We ran DFT (r2SCAN) on CdZnSe2 [Pmc21] and found that its frequency of the lowest Γ-point optical mode (negative values denote imaginary frequencies) is 37.19 cm^-1, its lattice thermal conductivity (κ_xx + κ_yy + κ_zz)/3 at 300 K is 6.073 W/m·K and its κ_l,avg (300 K, no isotope scattering) is 6.202 W/m·K.
We ran r2SCAN+SOC on YTiC [P4/nmm] and found that its DOS within ~0.2 eV of E_F is 0.711 states/eV per atom.
When RhPSe [P213] is calculated with PET-OMAD-S (machine-learned potential), the speed of sound (longitudinal, polycrystalline) is 6.064 km s⁻¹, the isotropic aggregate V_S is 3.489 km s⁻¹ and the Θ_D (elastic) is 457.4 K.
When Ta2Mo3 [Fmmm] is calculated with hybrid DFT (HSE06), the V/N is 16.4 A^3/atom.
When CaO2 [Pna21] (-3% biaxial strain in the (001) plane) is calculated with DFT (r2SCAN), the ε_s is 8.8.
When CdZn2SSe2 [I-4m2] (on the lattice of MgZn2SSe2) is calculated with hybrid DFT (HSE06), the calculated E_g^dir is 2.254 eV.
We ran DFT (r2SCAN) on HfSn2O6 [P-31m] (+2.4% uniaxial strain along [0001], other dimensions held) (remark: doubtful: two programs disagree under PBEsol) and found that its extraordinary minus ordinary refractive index is -0.050.
When La4Zn2O [I4/mmm] is calculated with DFT (r2SCAN), the electron-phonon resistivity at 300 K is 53.0 micro-ohm cm.